Computed values

* Zr$_{2}$Ti$_{2}$CN$_{3}$ [R3m, No. 160], -1.2% uniaxial deformation along [0001]: r2SCAN meta-GGA volume 11.0 Å³ per atom
* ZrRh$_{6}$Al [P4/mmm, No. 123]: SevenNet-0 (machine-learned potential) elastic constant C44 63.29 GPa, Poisson's ratio (Hill average) 0.401, longitudinal speed of sound in a polycrystal 4.963 km/s, transverse speed of sound in a polycrystal 2.021 km/s, elastic Debye temperature 276.6 K
* RhTi7 [Fm-3m]: r2SCAN meta-GGA density 5.477 g/cm³, mean distance to the nearest neighbour 2.863 Å, lattice constant a 8.098 Å, mean distance from the Rh site to its 12 nearest neighbours 2.863 Å
* Ruddlesden-Popper Sr$_{3}$Mn$_{2}$O$_{7}$: PBE+U volume 12.5 Å³ per atom
* VPd$_{5}$ [Cmmm, No. 65], under biaxial strain of -2.4% in the (100) plane: DFT-LDA net moment 0.11 μB per atom
* Ba$_{3}$Ag$_{3}$AlCd$_{2}$Ge$_{6}$ [F222, No. 22]: DFT (PBEsol) volume 22.7 Å³ per atom
* Cr3WTi2C6 [C2/m], -3% uniaxial strain along [010]: r2SCAN meta-GGA net moment 0.51 μB per atom
* MgHgSn2Sb4 [I-4]: SG4 energy of formation 0.02 eV per atom
* Sc4FeZn3 [P4/mmm]: r2SCAN meta-GGA lowest optical phonon at the zone centre (negative if imaginary) 80.87 cm⁻¹
* Mn$_{4}$CrSi$_{3}$ [I4/mcm, No. 140]: DFT (PBEsol) volume 11.0 Å³ per atom
* MgNi4Ga3 [R-3m]: WC density of states within about 0.2 eV of the Fermi level 0.442 states/eV per atom
* Hf$_{5}$S$_{6}$Te$_{4}$ [P3m1, No. 156], under biaxial strain of +2.25% in the (0001) plane: HSE06+D3(BJ) calculated band gap 0.47 eV
* PtNi3SiGe [P-6m2]: r2SCAN meta-GGA reflectance at 589 nm 47.47 %, refractive index at 589 nm 2.738, refractive index at 193 nm 2.058
* KNaPH [P3m1, No. 156]: AM05 energy of formation -0.35 eV per atom
* Zr$_{4}$NO [I4$_{1}$md, No. 109], -3% strain along [001], no Poisson relaxation: DFT-LDA (remark: doubtful: the average over energy may be far from the value at the Fermi level itself, and can even change the other way) density of states within about 0.4 eV of the Fermi level 0.506 states/eV per atom
* Sc3HfCo4 [Pmmm], +0.75% biaxial strain in the (001) plane: r2SCAN meta-GGA net moment 0.20 μB per atom